Computed values

Crystal	Symmetry	System	Theory	Remark	Result
a single Y adatom on bare InP(110)	-	-	r2SCAN+rVV10	this method missed its lab check on metal adatoms; a lower site may have been missed; the adatom is metastable, as it's lower once it enters or rearranges the surface; it lies within the top layers, so is no ordinary adatom	energy change on adsorbing an isolated atom on the surface (negative if bound) -4.864 eV
bare Ru(0001) surface	-	band of the Ru-C stretch of C bonded to O and Ru (one mode per cell) at the reacting site after the step CoCp(CO)2 → Co(C5H5)(CO)* + CO*, cell area 1.0 nm²	rev-vdW-DF2	such values missed their lab check in r2SCAN+rVV10; the product may have lower forms	harmonic frequency ω 484 cm⁻¹
the reaction Al(CH3)2Cl* → Al(CH3)Cl* + CH3* on Al-terminated γ-TiAl(110) precovered with 7.3 Br per nm²	-	1.37 nm² cell	r2SCAN+rVV10//rev-vdW-DF2	the same calculation in rev-vdW-DF2 missed its lab check on clean surfaces' barriers; the layer has a lower arrangement that the search missed; the barrier may be too high, as the path starts above the reactants' lowest state; the surface itself rearranges; may include a further rebuilding of the surface; the slab's lower magnetic state isn't used; it binds differently on the clean surface	ETS(covered) − ETS(clean), both relative to the gas phase 0.89 eV
zirconia	#29	polar orthorhombic, shortest axis b and longest a, shear system (001)[010], other five stress components relaxed	r2SCAN	not checked against measurements; the crystal gives way abruptly	engineering shear strain at peak shear stress 9.6 %
a-InGaO (In:Ga = 1:1)	-	O atom (bonded to 2 In and 1 Ga; 3.17 Å from the defect) at interstitial H (charge -1; as a hydroxyl; nearest metals Ga at 2.3 Å, Ga at 2.5 Å, In at 2.5 Å, In at 3.2 Å and In at 3.2 Å)	r2SCAN	not checked against measurements; a learned potential made the glass; metals trap two of the electrons, and in HSE06 such forms are almost never as stable as charge +1; includes a lasting rearrangement of the glass; without the cell's charged background, about 0.2 eV higher per unit of positive charge; with the core hole its sign may differ	O 1s binding energy shift in the initial-state approximation, relative to the O mean in the pristine film -0.53 eV; initial-state O 1s core-level binding energy shift relative to the same atom in the defect-free structure -0.49 eV
pristine Rh(111)	-	ordered monolayer of the phosphonic acid C11H26NO3P (R-PO(OH)2 → RPO3H* + ½ H2, R = 11-aminoundecyl), areal density 4.02 nm⁻², 1-molecule supercell	rev-vdW-DF2	-	count of tail torsion angles in the gauche state 0 per cell; number of adsorbate–surface bonds averaged over the molecules 2 per molecule; bond length ⟨r(O_mol–Rh_surf)⟩ 2.13 angstrom
low-cristobalite SiO2(101) (single-silanol coverage: 4.9 nm⁻²)	-	band of the Si-O stretch of OH bonded to Si and Y (one mode per cell) at the reacting site before the step Y-O-H* + HfCl4 → Y-O-HfCl3* + HCl (earlier: YCp3 binds at O-H and loses Cp as CpH, then H2O replaces the grafted group's Cp with OH, releasing CpH (twice)), cell area 1.6 nm²	r2SCAN+rVV10	such values missed their lab check in r2SCAN+rVV10; one OH had gained or lost an atom beforehand, which the equation doesn't show; noisy force constants	harmonic frequency ω 880 cm⁻¹; harmonic wavenumber after deuteration (H → D) 875 cm⁻¹
amorphous InGaZnO_x (In/Ga/Zn molar ratio 2/1/2)	-	O atom (bonded to 1 In and 2 Ga at 1.81 to 2.33 Å), defect-free, melt-quenched sample 5	LAK on r2SCAN geometries	such values missed their lab check; a learned potential made the glass	¹⁷O quadrupole coupling constant (C_Q) 4.93 MHz